Simulation summary

Compound	Symmetry	Theory	Remark	Mixing energy relative to AcSCl and AcSeCl in the F-43m structure [meV per atom]
Ac4Se3SCl4	P-43m	LAK	doubtful: it includes the strain energy of another functional's geometry	2.481